Simulation summary

Calculations on PbCoFe (P6_3/mmc) with r2SCAN yield a mass density of 11.39 g cm⁻³, an average nearest-neighbour interatomic distance of 2.624 Å, a cell parameter a of 4.493 Å, a length of lattice vector c of 5.371 Å and a mean Pb-site bond distance (CN = 11) of 2.789 Å.

With HSE06, we obtain for H8As2ClF (F-43m) a mass density of 2.463 g cm⁻³, an average nearest-neighbour interatomic distance of 1.605 Å, a cell parameter a of 8.304 Å and a mean As-site bond distance (CN = 4) of 1.509 Å.

With HSE06, we obtain for In2Mg4AsPN8 (Pm) a mass density of 4.613 g cm⁻³, an average nearest-neighbour interatomic distance of 1.855 Å, a cell parameter a of 5.272 Å, a b-axis length of 6.506 Å, a length of lattice vector c of 5.718 Å and a lattice parameter β (conventional cell) of 90.13 °.

Calculations on AlGa2N3 (Cm) (Cm-ordered, unlike-pair fraction 50%) with r2SCAN yield a mass density of 5.207 g cm⁻³, an average nearest-neighbour interatomic distance of 1.912 Å, a cell parameter a of 11.63 Å, a b-axis length of 3.160 Å, a length of lattice vector c of 7.496 Å and a lattice parameter β (conventional cell) of 105.1 °.

With r2SCAN, we obtain for Au2Sr (P6/mmm) (remark: doubtful) a mass density of 10.44 g cm⁻³.

Calculations on V6C3O (R3) with r2SCAN yield a mass density of 5.860 g cm⁻³, an average nearest-neighbour interatomic distance of 1.984 Å, a cell parameter a of 5.002 Å, a length of lattice vector c of 14.04 Å and a mean O-site bond distance (CN = 6) of 2.047 Å.

Calculations on Ga2CaS4 (I4/m) with r2SCAN yield a mass density of 3.031 g cm⁻³, an average nearest-neighbour interatomic distance of 2.366 Å, a cell parameter a of 7.482 Å, a length of lattice vector c of 6.024 Å and a mean Ga-site bond distance (CN = 4) of 2.290 Å.

Calculations on Mo3WS4Se2Te2 (P3m1) (P3m1-ordered, unlike-pair fraction 4%) with r²SCAN+D3(BJ) yield a mass density of 6.939 g cm⁻³, an average nearest-neighbour interatomic distance of 2.509 Å, a cell parameter a of 3.283 Å and a length of lattice vector c of 51.95 Å.

Calculations on Mo3Pd (Pm-3n) with r2SCAN yield a mass density of 10.65 g cm⁻³, an average nearest-neighbour interatomic distance of 2.559 Å, a cell parameter a of 4.972 Å and a mean Mo-site bond distance (CN = 14) of 2.889 Å.

Calculations on SnHgRb2Se4 (I-42m) with PBEsol yield a mass density of 5.591 g cm⁻³, an average nearest-neighbour interatomic distance of 2.810 Å, a cell parameter a of 8.238 Å, a length of lattice vector c of 7.056 Å and a mean Rb-site bond distance (CN = 10) of 3.535 Å.

Calculations on PbFeBa2S6 (P4/mmm) with PBEsol yield a mass density of 5.025 g cm⁻³, an average nearest-neighbour interatomic distance of 2.565 Å, a cell parameter a of 4.985 Å, a length of lattice vector c of 9.706 Å and a mean distance between the S site and its first-shell neighbors of 2.425 Å.

Calculations on InAsSTe2 (Imm2) with PBEsol yield a mass density of 6.081 g cm⁻³, an average nearest-neighbour interatomic distance of 2.777 Å, a cell parameter a of 3.996 Å, a b-axis length of 5.816 Å, a length of lattice vector c of 22.42 Å and a mean As-site bond distance (CN = 6) of 2.839 Å.

With r2SCAN, we obtain for La2NaSe3 (P-3m1) a mass density of 5.246 g cm⁻³, an average nearest-neighbour interatomic distance of 3.026 Å, a cell parameter a of 4.320 Å, a length of lattice vector c of 10.53 Å and a mean Na-site bond distance (CN = 6) of 3.069 Å.

With rev-vdW-DF2, we obtain for ReMoTe4 (P-6m2) a mass density of 8.606 g cm⁻³, an average nearest-neighbour interatomic distance of 2.719 Å, a cell parameter a of 3.587 Å, a length of lattice vector c of 13.72 Å and a mean Te-site bond distance (CN = 3) of 2.719 Å.

Calculations on Li2Ba2AsBi (Ama2) with HSE06 yield a mass density of 5.250 g cm⁻³, an average nearest-neighbour interatomic distance of 2.956 Å, a cell parameter a of 9.074 Å, a b-axis length of 16.62 Å and a length of lattice vector c of 9.603 Å.

With r2SCAN, we obtain for Ni3GeSe4 (Pmm2) a mass density of 5.924 g cm⁻³ and an average nearest-neighbour interatomic distance of 2.313 Å.

Calculations on Ru7Co (Fm-3m) (-0.8% biaxial strain in the (001) plane) with r2SCAN yield a mass density of 12.19 g cm⁻³, an average nearest-neighbour interatomic distance of 2.629 Å, a shortest Ru–neighbor distance in the first coordination shell of 2.629 Å, a largest Ru–ligand distance in the first coordination shell of 2.649 Å and a strain component in the direction normal to (001) of 0.715 %.

Calculations on Sr2AsBr (R-3m) with HSE06 yield a mass density of 4.093 g cm⁻³, an average nearest-neighbour interatomic distance of 3.148 Å, a cell parameter a of 4.557 Å, a length of lattice vector c of 22.34 Å and a mean Br-site bond distance (CN = 6) of 3.398 Å.

With r2SCAN, we obtain for Sn2In4Ag2Au3Cu (C2) a mass density of 9.681 g cm⁻³ and an average nearest-neighbour interatomic distance of 2.727 Å.

Calculations on Al6InSb7 (R3) with HSE06 yield a mass density of 4.454 g cm⁻³, an average nearest-neighbour interatomic distance of 2.678 Å, a cell parameter a of 11.63 Å, a length of lattice vector c of 10.77 Å and a mean Al-site bond distance (CN = 4) of 2.674 Å.

Calculations on MoZr7 (P4/mmm) with r2SCAN yield a mass density of 6.859 g cm⁻³, an average nearest-neighbour interatomic distance of 3.056 Å, a cell parameter a of 3.314 Å, a length of lattice vector c of 16.19 Å and a mean distance between the Zr site and its first-shell neighbors of 3.196 Å.

Calculations on ScSiSe3 (P-31m) with HSE06+D3 yield a mass density of 4.135 g cm⁻³, an average nearest-neighbour interatomic distance of 2.363 Å, a cell parameter a of 6.468 Å, a length of lattice vector c of 6.873 Å and a mean distance between the Se site and its first-shell neighbors of 2.279 Å.

With r2SCAN, we obtain for Cu2STe (R3m) a mass density of 5.767 g cm⁻³, an average nearest-neighbour interatomic distance of 2.322 Å, a cell parameter a of 3.779 Å, a length of lattice vector c of 60.09 Å and a mean Cu-site bond distance (CN = 4) of 2.397 Å.

With r2SCAN, we obtain for AuLaZn2Te4 (P2/m) a mass density of 7.266 g cm⁻³, an average nearest-neighbour interatomic distance of 2.749 Å, a cell parameter a of 7.178 Å, a b-axis length of 4.389 Å, a length of lattice vector c of 7.386 Å and a lattice parameter β (conventional cell) of 106.4 °.